Ta₂Fe₃Ga(101̄0) surface (P6₃/mmc, #194), 4.2 Å thick film | r2SCAN | mean density of states in a window of roughly ±0.2 eV centred on EF 0.675 states/eV per atom | degree of spin polarisation around EF 4.15 % | largest atomic spin magnetic moment 3.038 μ_B
ordered MgIn₀.₈Al₀.₂(110) surface (P4/mmm, #123), 4.5 Å thick film | MS-PBEl (remark: doubtful) | mean density of states in a window of roughly ±0.2 eV centred on EF 0.518 states/eV per atom
LaAuCu₂(112̄0) surface (R3m, #160), 6.4 Å thick film | r2SCAN | mean density of states in a window of roughly ±0.2 eV centred on EF 0.444 states/eV per atom
ScGe (I4₁/amd, #141) | HISS | mean density of states in a window of roughly ±0.2 eV centred on EF 0.567 states/eV per atom